Task: estimate the DFT-PBEsol result for ZnGeSi2N4 (I-4) (at 6 GPa).
Answer: density of states within about 0.2 eV of the Fermi level 0.097 states/eV per atom

Task: estimate the DFT-PBE result for HgMnS2 (mercury manganese sulfide) (Cm) (-2.4% biaxial strain in (001), no Poisson relaxation).
Answer: magnetic moment 0.00 μB/atom

Task: estimate the SevenNet-l3i5 (machine-learned potential) result for Ba2InNbO6 (P4/mmm).
Answer: shear modulus (Hill average) 73.23 GPa, Young's modulus (Hill average) 184.6 GPa, elastic constant C11 257.0 GPa, elastic constant C12 80.83 GPa, elastic constant C13 73.70 GPa and elastic constant C33 194.6 GPa

Task: estimate the GFN1-xTB (tight binding) result for Nb4Se3 (niobium selenide) (R-3m).
Answer: volume 18.7 Å³/atom

Task: estimate the PET-OMat-S (machine-learned potential) result for CsCl-type LiHg (under uniaxial strain of -0.75% in the [110] direction) (remark: without LO-TO splitting).
Answer: highest zone-center phonon 251 cm-1

In experiments on TiO2 (P42/mnm), the band gap is 3.05 eV (rutile, approximate).
Task: estimate the DFT (LDA) result for rutile titania.
Answer: theoretical band gap 1.85 eV

Q: What does DFT-PBEsol give for LiAgIn2Te4 (lithium silver indium telluride) (I-4) (remark: without LO-TO splitting)?
A: The highest zone-center phonon is 325 cm-1.

Q: What does MACE-MPA-0 (machine-learned potential) give for PZT 50/50 (I4/m)?
A: The lowest optical phonon at the zone centre (negative if imaginary) is -93.73 cm⁻¹.